Simulation summary

Task: estimate the LDA+SOC result for the (0 1 0) facet of BaAg₂VS₄ in I222 (3.5 Å film).
Answer: density of states within about 0.2 eV of the Fermi level 0.397 states/eV per atom, largest spin moment on one atom 0.905 μB and largest orbital moment on one atom, in size 0.013 μB

Q: What does r²SCAN give for the (1 0 0) facet of ScRu₂P₂ in I4/mmm (4.0 Å film)?
A: The density of states within about 0.2 eV of the Fermi level is 0.781 states/eV per atom.

Q: What does r²SCAN+SOC give for the (1 0 0) facet of Ag₄Al₃ in Immm (6.1 Å film) (remark: doubtful)?
A: The density of states within about 0.2 eV of the Fermi level is 0.383 states/eV per atom.

Q: What does vdW-DF2 give for the (112̄0) facet of Ta₄SnC₂P in P6̄m2 (8.1 Å film)?
A: The density of states within about 0.2 eV of the Fermi level is 0.577 states/eV per atom.

Task: estimate the mBEEF result for NiAl₂ in I4/mmm.
Answer: density of states within about 0.2 eV of the Fermi level 0.379 states/eV per atom

Task: estimate the HSE06 result for the (112̄0) facet of Nb₄B₂SnAs in P6̄m2 (6.6 Å film).
Answer: density of states within about 0.2 eV of the Fermi level 0.394 states/eV per atom

Task: estimate the PBEsol result for the (11-20) surface of IrCo7 in R-3m (5.1 Å film).
Answer: density of states within about 0.2 eV of the Fermi level 1.215 states/eV per atom, spin polarisation near the Fermi level -50.02 % and largest spin moment on one atom 1.872 μB

Q: What does HSE06 give for the (1 0 1) facet of α-iron disilicide (7.1 Å film)?
A: The density of states within about 0.2 eV of the Fermi level is 0.194 states/eV per atom.

Task: estimate the HSE12 result for the (1 0 0) facet of Hf₂NiZnN in P4/nmm (8.5 Å film).
Answer: density of states within about 0.2 eV of the Fermi level 0.238 states/eV per atom

Q: What does TASK give for the (1 0 1) facet of Ag₇Cu₃ in P4/mmm (8.5 Å film)?
A: The density of states within about 0.2 eV of the Fermi level is 0.275 states/eV per atom.

Q: What does HSEsol give for the (1 0 0) facet of Nb₂WMo₆ in C2/m (6.1 Å film)?
A: The density of states within about 0.2 eV of the Fermi level is 0.639 states/eV per atom.

Task: estimate the PBEsol+SOC result for PrCoGe in P4/nmm.
Answer: density of states within about 0.2 eV of the Fermi level 2.486 states/eV per atom, largest spin moment on one atom 1.857 μB and largest orbital moment on one atom, in size 1.350 μB

Task: estimate the r²SCAN result for a (10-10) film of WTi2O6 (about 13 Å thick (on the ordered crystal's own axes), with Nb for the outermost Ti).
Answer: density of states within about 0.2 eV of the Fermi level 0.512 states/eV per atom

Task: estimate the rev-vdW-DF2 result for the (0 1 0) facet of Sc₂CuGe₂ in C2/m (4.0 Å film).
Answer: density of states within about 0.2 eV of the Fermi level 0.664 states/eV per atom

Task: estimate the HSE06 result for the (10-10) surface of La2Pd6Al in P-3m1 (5.0 Å film).
Answer: density of states within about 0.2 eV of the Fermi level 0.389 states/eV per atom

Task: estimate the r²SCAN result for the (1 1 0) facet of Ti₃Pt₅ in P4/mmm (7.0 Å film) (remark: doubtful).
Answer: density of states within about 0.2 eV of the Fermi level 0.445 states/eV per atom